Calculated properties

At the PBEsol+DMFT level, CuAl2-type Ta2Ni [I4/mcm] shows a largest long-lived d-shell local moment in the paramagnetic state of 0.048 μ_B, an instantaneous d-shell moment (maximum over sites) of 1.083 μ_B and a quasiparticle mass enhancement of 1.052. At the PBEsol+DMFT level, GeSi5VW2 [I4mm] shows a largest long-lived d-shell local moment in the paramagnetic state of 0.183 μ_B and an instantaneous d-shell moment (maximum over sites) of 1.829 μ_B.